Calculated properties

initial complex formed by GaF3 and SiHCl3 en route to Ga(SiCl3)F2 and HF via gas-phase silylation, in the singlet electronic state; ωB97X-D3(BJ); entropy difference ΔS vs. free reactants (298 K, 1 bar) -141.4 J/(mol K); Ga–Cl bond length (additional bond between the reactants) 2.47 angstrom; Ga-Cl Mayer bond order (extra bond between the reactants) 0.35; q_Hirshfeld (first reactant fragment) -0.26 e